Rb2CuHgBr5 (Cmc2_1)
functional: r²SCAN+rVV10
volume: 31.4 Å³/atom

SrLuCuTe3 (Cmcm)
functional: r²SCAN+rVV10
electrons per atom (filled shells, Lu 5d): 2.1
electrons per atom (filled shells, Lu 4f): 14
band centre from the valence band top (filled shells, Lu 4f): -5.52 eV
electrons per atom (filled shells, Cu 3d): 9.8
band centre from the valence band top (filled shells, Cu 3d): -2.36 eV
electrons per atom (filled shells, Te 5s): 1.8

YBi2F11 (Ibam)
functional: HSE06
calculated band gap: 0.00 eV

ordered NiRhGe0.5Si0.5 (Pmc2_1)
functional: r2SCAN
interband ε2 (3 eV): 16
interband ε2 (5 eV): 8.5